formula	space group	system	functional	mean density of states in a window of roughly ±0.4 eV centred on EF [states/eV per atom]
hexagonal La5Si3O	P63/mcm, no. 193	point defect B_O, 1 in 4	BLYP	0.730